Calculated properties

With DFT-HSE06, we obtain for hexagonal strontium gallium nitride (Sr₃GaN₃) (space group P6₃/m) a calculated band gap of 1.44 eV. Calculations on In2TeSe2 (space group Cc) with r2SCAN+rVV10 yield a calculated band gap of 1.16 eV. With HSE06+D3, we obtain for rhombohedral cadmium sulphide (space group R3̄m) a calculated band gap of 1.85 eV. Measurements on CdS (wurtzite, P63mc) find a band gap of 2.41 eV (direct). With r2SCAN+rVV10, we obtain for KMnSb (space group Cmcm) an enthalpy of formation of -0.50 eV atom⁻¹. Calculations on Sc3AuBe3Si2 (space group P-62m) with DFT-PBEsol yield a ρ(300 K) of 17.2 μΩ cm. Calculations on B3AsSe6 (space group P31m) with DFT-HSE06 yield a calculated band gap of 1.40 eV. With r2SCAN, of the electrons alone, at long wavelengths, we obtain for monoclinic Sb₃S₄Cl (space group P2₁/m) a birefringence of 0.987 and a refr. index of 3.073. With DFT-r2SCAN, we obtain for elpasolite Cs₂NaInF₆ an electronic contribution to the dielectric constant of 2.27, a lowest optical phonon frequency at Γ of 76 cm^-1 and a highest zone-centre phonon wavenumber with the longitudinal-optical (LO) correction of 479 cm^-1. With r2SCAN, averaged at 300 K, we obtain for monoclinic Na₂AgSbS₃ (space group P2₁/m) a mean hole effective mass mh* of 1.26 mₑ. Calculations on ilmenite TiSnO₃ with DFT (LDA) yield a V/N of 14.5 Å^3/atom. With DFT-r2SCAN, we obtain for orthorhombic lanthanum zinc germanide (La₂ZnGe₆) (space group Amm2) a V/N of 22.1 Å^3/atom. Calculations on trigonal beryllium aluminum fluoride (BeAlF₅) (space group P321) with r2SCAN+rVV10 yield a ρ of 2.66 g/cc, a formation energy ΔEcp relative to the most competing phases of 12 meV atom⁻¹ and a cohesive energy (E_coh) of 5.46 eV atom⁻¹.